Calculated properties

Formula	Space group	Theory	Energy of mixing from CuGaO2 and CuAlO2 in the R-3m structure [meV/atom]
Cu3Al2GaO6	C2/m, #12	LDA	5.668